formula & space group & case & theory & result & experiment \\
\hline
cubic perovskite CsCdBr3 & Pm-3m & - & DFT (PBEsol) & ν_H 0.303; polycrystalline P-wave velocity 3.119 km/s; transverse acoustic velocity v_T in polycrystalline form 1.659 km/s; elastic-constant Debye temperature T_D 172.1 K & - \\
ordered Hf0.5Ti0.5N & P-6m2 & at the lattice parameters of HfZrN2 & DFT (r2SCAN) & electrical resistivity at 300 K 54.4 μΩ-cm & - \\
rock-salt CaS & Fm-3m & +1.6% equibiaxial strain in (001) & DFT (PBEsol) & calculated smallest direct gap 3.016 eV & unstrained CaS (NaCl type, Fm-3m): smallest direct gap 5.34 eV (single crystal, 2 K, direct gap at X point) \\
tantalum hafnium carbide (TaHfC2) & P4/mmm & - & PET-OMAD-S (machine-learned potential) & E_f -0.89 eV/atom & - \\